Calculated properties

| crystal | space group | case | theory | result |
|---|---|---|---|---|
| zinc-blende AlAs | F-43m | sheared by +2.25% between the [110] and [001] axes | GGA-PBE | strain-induced change in total energy 1.933 meV atom⁻¹; tangential stress 1.166 GPa |
| FePt2Ni | P4/mmm | +2.25% shear strain between [100] and [001] | PET-OMat-S (machine-learned potential) | strain-induced change in total energy 2.546 meV atom⁻¹; tangential stress 2.643 GPa |
| InGa2N3 | Cm | biaxial ε∥ = -3%, (001) plane | GFN1-xTB (tight binding) | strain-induced change in total energy 12.19 meV atom⁻¹; average in-plane stress (tensile positive) -4.717 GPa |
| CuBiOTe | P4/nmm | (100) in-plane biaxial strain of +2%, no out-of-plane cell relaxation | PET-OMat-S (machine-learned potential) | strain-induced change in total energy 6.535 meV atom⁻¹; average in-plane stress (tensile positive) 2.452 GPa |